Simulation summary

single Mo atom adsorbed on the Ru(0001) surface at a biaxial tensile strain of 1.5% by transition-state theory on RPBE with r²SCAN+rVV10's prefactor (remark: not checked against measurements) -> jump rate per path along the easiest diffusion direction at 25 °C 1600 s⁻¹, jump rate per path along the easiest diffusion direction at 100 °C 120000 s⁻¹, jump rate per path along the easiest diffusion direction at 250 °C 1.5e+07 s⁻¹, jump rate per path along the easiest diffusion direction at 400 °C 2.3e+08 s⁻¹
single W adatom on Mo(110) with 0.25 ML Co substituted into the top layer by transition-state theory on PBEsol (remark: not checked against measurements; the added element's arrangement is assumed) -> jump rate per path along the easiest diffusion direction at 25 °C 2.6e-13 s⁻¹, jump rate per path along the easiest diffusion direction at 100 °C 2.7e-08 s⁻¹, jump rate per path along the easiest diffusion direction at 250 °C 0.014 s⁻¹, jump rate per path along the easiest diffusion direction at 400 °C 21 s⁻¹
individual Ir adatom on a one-atom-thick Pt overlayer lattice-matched to its Ir(111) substrate by transition-state theory on r²SCAN+rVV10 (remark: not checked against measurements; functionals disagree on its spin; the added element's arrangement is assumed) -> jump rate per path along the easiest diffusion direction at 25 °C 1.2e+09 s⁻¹, jump rate per path along the easiest diffusion direction at 100 °C 5.3e+09 s⁻¹, jump rate per path along the easiest diffusion direction at 250 °C 2.8e+10 s⁻¹, jump rate per path along the easiest diffusion direction at 400 °C 7.1e+10 s⁻¹
individual W adatom on a one-atom-thick Nb overlayer lattice-matched to its W(110) substrate by transition-state theory on PBEsol with r²SCAN+rVV10's prefactor (remark: not checked against measurements; functionals disagree on its spin; the added element's arrangement is assumed) -> jump rate per path along the easiest diffusion direction at 25 °C 21000 s⁻¹, jump rate per path along the easiest diffusion direction at 100 °C 800000 s⁻¹, jump rate per path along the easiest diffusion direction at 250 °C 5e+07 s⁻¹, jump rate per path along the easiest diffusion direction at 400 °C 4.9e+08 s⁻¹
a single N adatom on bare β-Mo2N(001) by transition-state theory on rev-vdW-DF2 (remark: the same calculation in r2SCAN+rVV10 missed its lab check on barriers) -> jump rate per path along the easiest diffusion direction at 25 °C 1.8e-10 s⁻¹, jump rate per path along the easiest diffusion direction at 100 °C 6.9e-06 s⁻¹, jump rate per path along the easiest diffusion direction at 250 °C 1.1 s⁻¹, jump rate per path along the easiest diffusion direction at 400 °C 870 s⁻¹
single Ru adatom on Cu(111) with 0.25 ML Ni substituted into the top layer by transition-state theory on PBEsol with r²SCAN+rVV10's prefactor (remark: not checked against measurements; the added element's arrangement is assumed) -> jump rate per path along the easiest diffusion direction at 25 °C 740 s⁻¹, jump rate per path along the easiest diffusion direction at 100 °C 58000 s⁻¹, jump rate per path along the easiest diffusion direction at 250 °C 8.3e+06 s⁻¹, jump rate per path along the easiest diffusion direction at 400 °C 1.3e+08 s⁻¹
single ruthenium adatom on the (0001) surface of cobalt with quarter-monolayer oxygen coverage by transition-state theory on r²SCAN+rVV10 (remark: not checked against measurements; functionals disagree on its spin; the added element's arrangement is assumed; the prefactor is assumed, and may be tenfold off) -> jump rate per path along the easiest diffusion direction at 25 °C 1e+06 s⁻¹, jump rate per path along the easiest diffusion direction at 100 °C 2.9e+07 s⁻¹, jump rate per path along the easiest diffusion direction at 250 °C 1.5e+09 s⁻¹, jump rate per path along the easiest diffusion direction at 400 °C 1.4e+10 s⁻¹
a single Pt adatom on TiN(111), with a full layer of O in the places of the next N by transition-state theory on RPBE with r²SCAN+rVV10's prefactor (remark: the same calculation in r2SCAN+rVV10 missed its lab check on barriers; the adatom is metastable, as it's lower once it enters or rearranges the surface; an idealized termination) -> jump rate per path along the easiest diffusion direction at 25 °C 2.5e+07 s⁻¹, jump rate per path along the easiest diffusion direction at 100 °C 3.3e+08 s⁻¹, jump rate per path along the easiest diffusion direction at 250 °C 6.2e+09 s⁻¹, jump rate per path along the easiest diffusion direction at 400 °C 3.2e+10 s⁻¹